First-principles data

Compound  Case  Functional  Remark  Result
a-InGaZnO (In:Ga:Zn = 5:1:3)  In atom (bonded to 5 O; 3.42 Å from the defect) at two interstitial H from a split H2 (charge 0; as one H on metal and a hydroxyl; the metals nearest to either H are Zn at 1.7 Å, Zn at 2.0 Å, In at 2.5 Å, In at 2.6 Å and In at 2.6 Å)  LAK on r2SCAN geometries  such values missed their lab check, which had only other elements; a learned potential made the glass  quadrupole coupling constant C_Q of ¹¹⁵In -332 MHz
amorphous indium zinc oxide with an atomic In:Zn ratio of 1:1  O atom (neighbours Zn at 1.93 Å (which has 4 O), In at 2.03 Å (4 O), Zn at 2.05 Å (5 O), Zn at 2.08 Å (4 O); 2.42 Å from the defect) at an O vacancy (charge +2; the missing O was bonded to 2 In and 2 Zn; nearest metals In at 2.4 Å, In at 2.7 Å, Zn at 2.7 Å, Zn at 2.7 Å and Zn at 2.7 Å), 1 eV smearing, energy calibration from the experimental ZnO peak position  r2SCAN with half a core hole  such values missed their lab check; a learned potential made the glass  O K-edge absorption threshold (taken at a cross-section of 0.25 Mb) 531.05 eV; centroid energy of the O K-edge absorption spectrum between 528 and 548 eV 538.68 eV; energy of the 1st of 2 peaks in the oxygen K-edge X-ray absorption spectrum 536.2 eV; O K-edge photoabsorption peak location (no. 2 of 2) 541.0 eV